DFT results

Q: What does r2SCAN meta-GGA give for Sc6Ta3C8Br (space group P-3m1)?
A: The elongation of the Wulff shape is 1.

Task: estimate the r2SCAN meta-GGA result for Sr2Pt(OH)2S2 (space group P2_1/c).
Answer: elongation of the Wulff shape 1.23